When CaMoAsO₆ (space group P312) is calculated with HSE06, the calculated band gap is 1.61 eV. When Ag3Sc2Au2Zn (space group P-4m2) is calculated with BLYP, the N(E) within ~0.2 eV of E_F is 0.498 states/eV per atom. When RuIn₂ (space group Fddd) (at 3 GPa) is calculated with HSEsol, the calculated band gap is 0.00 eV. When C40 NbSi₂ is calculated with PBEsol+DMFT, the largest local d moment surviving at long times in the paramagnet is 0.093 μB, the largest instantaneous d-shell magnetic moment is 1.712 μB and the ratio of the quasiparticle effective mass to the band mass is 1.065. We ran revTPSS on MgZn₂Al₃ (space group P2/m) and found that its N(E) within ~0.4 eV of E_F is 0.343 states/eV per atom. We ran PBEsol on CoCu (space group Pm-3m) and found that its E_form is 0.27 eV/atom. When Ca2ZnNSb (space group P4/mmm) is calculated with HSE06, the E_form is -0.77 eV/atom. When NbAuAl (space group Cmcm) is calculated with r2SCAN, the length of lattice vector a is 4.437 Å, the unit-cell parameter b is 7.691 Å, the unit-cell parameter c is 5.875 Å, the crystal density is 10.50 g/cc, the mean nearest-neighbour (NN) spacing is 2.687 Å and the Nb–neighbour distance averaged over the 14 closest atoms is 2.951 Å. We ran r2SCAN+D3(BJ) on CuCl₃ (space group C2/m) (uniaxial strain ε = -2.4% along [001]) and found that its net magnetic moment μ is 0.00 Bohr magnetons per atom. When tetragonal MnN ((001) plane strained biaxially by +0.8%) is calculated with MACE-MPA-0 (machine-learned potential), the mean atomic volume is 9.2 A^3/atom. We ran PBEsol on LaScNi2Sn2 (space group P-3m1) (+0.75% shear strain between [11-20] and [0001]) (remark: without LO-TO splitting) and found that its maximum zone-center phonon frequency (no LO-TO splitting) is 231 cm⁻¹. We ran PBEsol on HfZrMoIr (space group P4mm) and found that its second-order elastic constant C44 is 73.98 GPa.